Crystal, Space group, Functional, Remark, Formation energy [eV per atom]
Mg3AuRh4, I41/amd, PBEsol, -, -0.26
TiZr4YGe4, P4/m, rMS-RPBEl, doubtful: it includes the strain energy of another functional's geometry, -0.79